First-principles data

## the gas-phase protolysis MoO2Br2 + CH3CH2OH → MoO2(CH3CH2O)Br + HBr
PW6B95-D3(BJ)//ωB97X-D3(BJ) results
remark: the same calculation in ωB97M-V missed its lab check on activation energies
activation enthalpy at 298 K (from separated reactants, singlet path): 31.0 kJ/mol